Calculated properties

## GaAs, Sn-on-Ga substitution adjacent to a Cu-on-Ga substitution (Sn(Ga)–Cu(Ga))
DFT (r2SCAN) results
minimum computed energy of the pair at 5.67 Å relative to the pair at its shortest separation (total charge -1): 0.17 eV

## GaN, Sc-on-Ga substitution adjacent to an Al-on-Ga substitution (Sc(Ga)–Al(Ga))
DFT (r2SCAN) results
minimum computed energy of the pair at 4.5 Å relative to the pair at its shortest separation (total charge 0): 0.03 eV

## C (Fd-3m), B on C's site next to N on C's site
DFT (r2SCAN) results
minimum computed energy of the pair at 2.52 Å relative to the pair at its shortest separation (total charge 0): 1.24 eV
minimum computed energy of the pair at 2.95 Å relative to the pair at its shortest separation (total charge 0): 1.39 eV
minimum computed energy of the pair at 3.56 Å relative to the pair at its shortest separation (total charge 0): 1.51 eV

## monoclinic HfO₂, Y-on-Hf substitution adjacent to a Ca-on-Hf substitution (Y(Hf)–Ca(Hf))
DFT (r2SCAN) results
minimum computed energy of the pair at 4.54 Å relative to the pair at its shortest separation (total charge -3): -0.13 eV

## 4H-SiC (No. 186), O-on-C substitution adjacent to a Be-on-Si substitution (O(C)–Be(Si))
DFT (r2SCAN) results
minimum computed energy of the pair at 3.61 Å relative to the pair at its shortest separation (total charge 0): 1.92 eV

## GaP, S-on-P substitution adjacent to a N-on-P substitution (S(P)–N(P))
DFT (r2SCAN) results
minimum computed energy of the pair at 5.45 Å relative to the pair at its shortest separation (total charge +1): -0.01 eV

## sinoite (Si₂N₂O), C-on-N substitution adjacent to a B-on-Si substitution (C(N)–B(Si))
DFT (r2SCAN) results
remark: B_Si–C_N can rearrange into a lower defect
minimum computed energy of the pair at 3.21 Å relative to the pair at its shortest separation (total charge -2): -0.26 eV
minimum computed energy of the pair at 3.23 Å relative to the pair at its shortest separation (total charge -2): -0.30 eV
minimum computed energy of the pair at 3.47 Å relative to the pair at its shortest separation (total charge -2): -0.35 eV
minimum computed energy of the pair at 3.89 Å relative to the pair at its shortest separation (total charge -2): -0.52 eV
minimum computed energy of the pair at 3.9 Å relative to the pair at its shortest separation (total charge -2): -0.50 eV

## zinc-blende SiGe (No. 216), Sb-on-Si substitution adjacent to a Ga-on-Si substitution (Sb(Si)–Ga(Si)), modeled as an ordered alloy
DFT (r2SCAN) results
minimum computed energy of the pair at 5.55 Å relative to the pair at its shortest separation (total charge 0): 0.07 eV

## Si, substitutional P impurity adjacent to a substitutional Al impurity (P(Si)–Al(Si))
DFT (r2SCAN) results
minimum computed energy of the pair at 3.85 Å relative to the pair at its shortest separation (total charge 0): 0.54 eV
minimum computed energy of the pair at 4.52 Å relative to the pair at its shortest separation (total charge 0): 0.62 eV
minimum computed energy of the pair at 5.45 Å relative to the pair at its shortest separation (total charge 0): 0.65 eV

## AlN, Si-on-Al substitution adjacent to a Sc-on-Al substitution (Si(Al)–Sc(Al))
DFT (r2SCAN) results
minimum computed energy of the pair at 4.37 Å relative to the pair at its shortest separation (total charge +1): 0.10 eV

## diamond-cubic Ge (Fd-3m), Bi on Ge's site next to P on Ge's site
DFT (r2SCAN) results
minimum computed energy of the pair at 4.01 Å relative to the pair at its shortest separation (total charge +2): -0.11 eV
minimum computed energy of the pair at 4.71 Å relative to the pair at its shortest separation (total charge +2): -0.12 eV
minimum computed energy of the pair at 5.68 Å relative to the pair at its shortest separation (total charge +2): -0.16 eV

## rutile GeO₂, missing O atom adjacent to an As-on-Ge substitution (v(O)–As(Ge))
DFT (r2SCAN) results
minimum computed energy of the pair at 3.35 Å relative to the pair at its shortest separation (total charge +3): -0.26 eV
minimum computed energy of the pair at 3.45 Å relative to the pair at its shortest separation (total charge +3): -0.14 eV
minimum computed energy of the pair at 3.93 Å relative to the pair at its shortest separation (total charge +3): -0.37 eV
minimum computed energy of the pair at 4.33 Å relative to the pair at its shortest separation (total charge +3): -0.12 eV
minimum computed energy of the pair at 4.41 Å relative to the pair at its shortest separation (total charge +3): -0.32 eV

## monoclinic ZrO₂, Ta-on-Zr substitution adjacent to a C-on-O substitution (Ta(Zr)–C(O))
DFT (r2SCAN) results
minimum computed energy of the pair at 3.88 Å relative to the pair at its shortest separation (total charge -1): 0.69 eV
minimum computed energy of the pair at 4.05 Å relative to the pair at its shortest separation (total charge -1): 0.70 eV
minimum computed energy of the pair at 4.27 Å relative to the pair at its shortest separation (total charge -1): 0.69 eV
minimum computed energy of the pair at 4.4 Å relative to the pair at its shortest separation (total charge -1): 0.73 eV
minimum computed energy of the pair at 4.47 Å relative to the pair at its shortest separation (total charge -1): 0.68 eV
minimum computed energy of the pair at 4.52 Å relative to the pair at its shortest separation (total charge -1): 0.58 eV

## zinc-blende GaSb (F-43m), Te on Sb's site next to Zn on Ga's site
DFT (r2SCAN) results
minimum computed energy of the pair at 5.09 Å relative to the pair at its shortest separation (total charge 0): 0.23 eV

## InP, Mg-on-In substitution adjacent to a C-on-P substitution (Mg(In)–C(P))
DFT (r2SCAN) results
minimum computed energy of the pair at 4.9 Å relative to the pair at its shortest separation (total charge -2): -0.14 eV

## hexagonal La₂O₃, Zr-on-La substitution adjacent to a F-on-O substitution (Zr(La)–F(O))
DFT (r2SCAN) results
minimum computed energy of the pair at 4.79 Å relative to the pair at its shortest separation (total charge +2): 0.19 eV
minimum computed energy of the pair at 5.15 Å relative to the pair at its shortest separation (total charge +2): 0.19 eV

## bixbyite Y₂O₃, missing O atom adjacent to a N-on-O substitution (v(O)–N(O))
DFT (r2SCAN) results
minimum computed energy of the pair at 3.93 Å relative to the pair at its shortest separation (total charge +1): 0.38 eV
minimum computed energy of the pair at 4.24 Å relative to the pair at its shortest separation (total charge +1): 0.24 eV
minimum computed energy of the pair at 4.55 Å relative to the pair at its shortest separation (total charge +1): 0.22 eV
minimum computed energy of the pair at 4.57 Å relative to the pair at its shortest separation (total charge +1): 0.16 eV
minimum computed energy of the pair at 4.67 Å relative to the pair at its shortest separation (total charge +1): 0.46 eV
minimum computed energy of the pair at 4.87 Å relative to the pair at its shortest separation (total charge +1): 0.52 eV

## α-Al₂O₃ (No. 167), Mg-on-Al substitution adjacent to a Ca-on-Al substitution (Mg(Al)–Ca(Al))
DFT (r2SCAN) results
minimum computed energy of the pair at 3.85 Å relative to the pair at its shortest separation (total charge -2): -0.25 eV

## wurtzite ZnO (P63mc), Li on Zn's site next to Mg on Zn's site
DFT (r2SCAN) results
minimum computed energy of the pair at 4.56 Å relative to the pair at its shortest separation (total charge -1): -0.01 eV

## tungstenite (WS₂) (No. 194), N-on-S substitution adjacent to a Cl-on-S substitution (N(S)–Cl(S))
DFT (r2SCAN) results
minimum computed energy of the pair at 4.44 Å relative to the pair at its shortest separation (total charge 0): 0.28 eV
minimum computed energy of the pair at 4.74 Å relative to the pair at its shortest separation (total charge 0): 0.56 eV

## molybdenite (MoS₂) (No. 194), Se-on-S substitution adjacent to a P-on-S substitution (Se(S)–P(S))
DFT (r2SCAN) results
remark: P_S–Se_S(-1) has its parts in two layers
minimum computed energy of the pair at 4.44 Å relative to the pair at its shortest separation (total charge -1): 0.05 eV
minimum computed energy of the pair at 4.77 Å relative to the pair at its shortest separation (total charge -1): 0.01 eV

## InGaZnO4 (P2/m), Al on Ga's site next to Sn on Ga's site, an ordered alloy
DFT (r2SCAN) results
minimum computed energy of the pair at 4.51 Å relative to the pair at its shortest separation (total charge +1): 0.02 eV
minimum computed energy of the pair at 4.61 Å relative to the pair at its shortest separation (total charge +1): 0.03 eV

## ZrSiO₄ (No. 141), N-on-O substitution adjacent to an Al-on-Si substitution (N(O)–Al(Si))
DFT (r2SCAN) results
minimum computed energy of the pair at 3.32 Å relative to the pair at its shortest separation (total charge -2): -0.60 eV
minimum computed energy of the pair at 3.56 Å relative to the pair at its shortest separation (total charge -2): -0.63 eV
minimum computed energy of the pair at 4.01 Å relative to the pair at its shortest separation (total charge -2): -0.49 eV
minimum computed energy of the pair at 4.36 Å relative to the pair at its shortest separation (total charge -2): -0.62 eV

## zinc-blende ZnS (F-43m), Ag on Zn's site next to Cl on S's site
DFT (r2SCAN) results
minimum computed energy of the pair at 4.47 Å relative to the pair at its shortest separation (total charge 0): 0.37 eV

## bixbyite In₂O₃ (No. 206), missing O atom adjacent to a Zn-on-In substitution (v(O)–Zn(In))
DFT (r2SCAN) results
minimum computed energy of the pair at 3.83 Å relative to the pair at its shortest separation (total charge +1): 0.69 eV
minimum computed energy of the pair at 4.03 Å relative to the pair at its shortest separation (total charge +1): 0.75 eV
minimum computed energy of the pair at 4.28 Å relative to the pair at its shortest separation (total charge +1): 0.78 eV
minimum computed energy of the pair at 4.3 Å relative to the pair at its shortest separation (total charge +1): 0.78 eV
minimum computed energy of the pair at 4.31 Å relative to the pair at its shortest separation (total charge +1): 0.71 eV
minimum computed energy of the pair at 4.34 Å relative to the pair at its shortest separation (total charge +1): 0.69 eV

## HfZrO4 (Pc), Al on Hf's site next to C on O's site, an ordered alloy
DFT (r2SCAN) results
minimum computed energy of the pair at 4.09 Å relative to the pair at its shortest separation (total charge -3): -0.11 eV
minimum computed energy of the pair at 4.17 Å relative to the pair at its shortest separation (total charge -3): 0.07 eV
minimum computed energy of the pair at 4.2 Å relative to the pair at its shortest separation (total charge -3): -0.12 eV
minimum computed energy of the pair at 4.24 Å relative to the pair at its shortest separation (total charge -3): -0.13 eV
minimum computed energy of the pair at 4.43 Å relative to the pair at its shortest separation (total charge -3): -0.06 eV
minimum computed energy of the pair at 4.48 Å relative to the pair at its shortest separation (total charge -3): -0.04 eV

## monoclinic Ga₂O₃, Si-on-Ga substitution adjacent to a Be-on-Ga substitution (Si(Ga)–Be(Ga))
DFT (r2SCAN) results
minimum computed energy of the pair at 4.34 Å relative to the pair at its shortest separation (total charge 0): 0.04 eV

## rutile SnO₂ (No. 136), Zn-on-Sn substitution adjacent to a Sb-on-Sn substitution (Zn(Sn)–Sb(Sn))
DFT (r2SCAN) results
minimum computed energy of the pair at 4.76 Å relative to the pair at its shortest separation (total charge -1): 0.42 eV